Computed values

- rhenium in P63/mmc, #194, Fe_Re center: optB86b-vdW on r²SCAN geometries Fe site moment, m(Fe) 0 μB